monoclinic HfO2, Ir interstitial, charge -1, atom: Hf with 7 O at 2.05 to 2.37 Å and 1 Ir at 2.63 Å, 2.6 Å from the defect
functional: HSE06 ΔSCF on r²SCAN geometries
remark: such values missed their lab check, which had only other elements; the frozen core may make Hf's shifts 10 to 20% too large
change in hafnium 4f binding energy from its perfect-crystal value: -0.80 eV

amorphous HfO2 on an amorphous SiO2 substrate, Hf atom (bonded to 6 O at 1.95 to 2.36 Å and 1 F at 2.09 Å; bonded to the added F; 1.4 Å into the amorphous HfO2 from the interface) at an O vacancy with added F (charge -1; 1.6 Å into the amorphous HfO2 from the interface) in a stack
functional: r²SCAN ΔSCF on HSE06 geometries
remark: atoms' shifts narrowly missed their lab check; one small model of the interface; includes a wider rearrangement of the stack; atoms move off their sites; the frozen core made Hf's shifts 21% too large in test molecules
Hf 4f CLS vs. mean BE inside defect-free a-HfO2: -0.16 eV